- Sc3AgZn8 [P3m1]: DFT-HSE06 (remark: doubtful) formation energy referenced to the P63/mmc phases of ScZn2 and AgZn2 -28.96 meV/atom
- ScAg3Zn8 [No. 156]: DFT (LDA) (remark: doubtful: it includes the strain energy of another functional's geometry) formation energy referenced to the P63/mmc phases of ScZn2 and AgZn2 -16.82 meV/atom